First-principles data

N at the Σ3 (112)[1-10] symmetric tilt grain boundary in bcc W (most stable site, one solute atom per 0.74 nm²) was studied in DFT-r2SCAN, where its shortest N-W distance from the solute equals 2.02 Å, its Bader charge of the N solute equals -1.66 e and its Voronoi volume of the N solute equals 9.4 Å³.